DFT results

1. Cr₂TlKO₈ (P3̄, #147): r2SCAN mean Bader charge (K) 0.90 e, mean Bader charge (Tl) 1.83 e, mean Bader charge (Cr) 2.19 e, mean Bader charge (O) -0.89 e
2. Mo₂Nb₆Ti (C2/m, #12): r2SCAN mean Bader charge (Ti) 1.06 e, mean Bader charge (Nb) 0.11 e, mean Bader charge (Mo) -0.87 e
3. Ga₆Cu₄Ca (P6̄m2, #187): r2SCAN mean Bader charge (Ca) 1.40 e, mean Bader charge (Cu) -0.43 e, mean Bader charge (Ga) 0.05 e
4. Ca(SH)2 (P-3m1): r2SCAN+rVV10 mean Bader charge (Ca) 1.55 e, mean Bader charge (H) 0.00 e, mean Bader charge (S) -0.78 e
5. HfCl₄ (P2/c, #13): r2SCAN+rVV10 mean Bader charge (Hf) 2.46 e, mean Bader charge (Cl) -0.61 e
6. Sc2Ru3Ir (P63/mmc): r2SCAN mean Bader charge (Sc) 1.61 e, mean Bader charge (Ru) -0.66 e, mean Bader charge (Ir) -1.26 e
7. Al₂Ga₃Y₃ (Cmcm, #63): r2SCAN mean Bader charge (Y) 1.49 e, mean Bader charge (Ga) -1.79 e, mean Bader charge (Al) 0.46 e
8. Al₈Ge (I4/mmm, #139): r2SCAN mean Bader charge (Al) 0.15 e, mean Bader charge (Ge) -1.23 e
9. Zn₉CuNi₂ (P1̄, #2): r2SCAN mean Bader charge (Ni) -0.30 e, mean Bader charge (Cu) -0.20 e, mean Bader charge (Zn) 0.09 e
10. Nd₄CuTe₅O₁₅Cl₃ (C2, #5): r2SCAN mean Bader charge (Nd) 2.30 e, mean Bader charge (Cu) 0.65 e, mean Bader charge (Te) 2.35 e, mean Bader charge (Cl) -0.70 e, mean Bader charge (O) -1.30 e
11. MnY₆S₈ (Fm3̄m, #225): r2SCAN mean Bader charge (Y) 1.84 e, mean Bader charge (Mn) 1.25 e, mean Bader charge (S) -1.53 e
12. WC-type TaAs: r2SCAN mean Bader charge (Ta) 1.20 e, mean Bader charge (As) -1.20 e
13. RhHf₂As (P2₁/m, #11): r2SCAN mean Bader charge (Hf) 1.65 e, mean Bader charge (Rh) -1.86 e, mean Bader charge (As) -1.43 e
14. AlAg₃ (I4/mmm, #139): r2SCAN mean Bader charge (Ag) -0.34 e, mean Bader charge (Al) 1.03 e
15. AuNiHf (Cmcm, #63): r2SCAN mean Bader charge (Hf) 1.74 e, mean Bader charge (Ni) -0.62 e, mean Bader charge (Au) -1.13 e
16. In₂Sc₅Si₂ (Cmce, #64): r2SCAN mean Bader charge (Sc) 1.43 e, mean Bader charge (In) -1.52 e, mean Bader charge (Si) -2.05 e
17. Er₂TbNa₃S₆ (C2/m, #12): r2SCAN mean Bader charge (Na) 0.87 e, mean Bader charge (Tb) 1.96 e, mean Bader charge (Er) 1.97 e, mean Bader charge (S) -1.42 e
18. VWCr (I4mm): r2SCAN mean Bader charge (V) 0.68 e, mean Bader charge (W) -0.64 e, mean Bader charge (Cr) -0.04 e
19. V₂ZrBa₃O₉ (C2, #5): r2SCAN+U mean Bader charge (Ba) 1.58 e, mean Bader charge (Zr) 2.60 e, mean Bader charge (V) 2.19 e, mean Bader charge (O) -1.30 e
20. Hf6ZnAl (P4/mmm): r2SCAN mean Bader charge (Hf) 0.35 e, mean Bader charge (Zn) -1.15 e, mean Bader charge (Al) -0.97 e
21. LaGaSe2 (C2): r2SCAN+rVV10 mean Bader charge (La) 1.75 e, mean Bader charge (Ga) 0.43 e, mean Bader charge (Se) -1.09 e
22. InPbKCl₆ (P3̄1c, #163): r2SCAN+rVV10 mean Bader charge (K) 0.87 e, mean Bader charge (Pb) 1.35 e, mean Bader charge (In) 1.76 e, mean Bader charge (Cl) -0.66 e
23. C₂H₄Li₂N₂O₆S (P2₁/c, #14): r2SCAN+rVV10 mean Bader charge (Li) 0.92 e, mean Bader charge (C) 1.52 e, mean Bader charge (O) -1.33 e, mean Bader charge (N) -1.50 e, mean Bader charge (H) 0.62 e, mean Bader charge (S) 3.63 e
24. Sr2Pd4ZnSb3 (P-4m2): r2SCAN mean Bader charge (Sr) 1.43 e, mean Bader charge (Pd) -0.70 e, mean Bader charge (Zn) 0.28 e, mean Bader charge (Sb) -0.11 e
25. YLa₂SrS₄ (P2/m, #10): r2SCAN mean Bader charge (Sr) 1.42 e, mean Bader charge (La) 1.56 e, mean Bader charge (Y) 1.83 e, mean Bader charge (S) -1.59 e
26. Hg₅RbBr₁₁ (C2/m, #12): r2SCAN+rVV10 mean Bader charge (Rb) 0.87 e, mean Bader charge (Hg) 0.71 e, mean Bader charge (Br) -0.40 e
27. Ga₃Sc₅ (P6₃/mcm, #193): r2SCAN mean Bader charge (Sc) 1.37 e, mean Bader charge (Ga) -2.28 e
28. BiRhLa (P6̄2m, #189): r2SCAN mean Bader charge (La) 1.43 e, mean Bader charge (Rh) -1.04 e, mean Bader charge (Bi) -0.39 e
29. MgAg₂P₂S₆ (C2/c, #15): r2SCAN+rVV10 mean Bader charge (Ag) 0.42 e, mean Bader charge (Mg) 1.70 e, mean Bader charge (P) 1.24 e, mean Bader charge (S) -0.84 e
30. Ti₃O₅ (Cmc2₁, #36): r2SCAN+U mean Bader charge (Ti) 2.17 e, mean Bader charge (O) -1.30 e
31. Fe₂MnV₃ (P4/mmm, #123): r2SCAN mean Bader charge (V) 0.71 e, mean Bader charge (Mn) -0.56 e, mean Bader charge (Fe) -0.79 e
32. CoTiSi (P6̄2m, #189): r2SCAN mean Bader charge (Ti) 1.42 e, mean Bader charge (Co) -1.09 e, mean Bader charge (Si) -0.32 e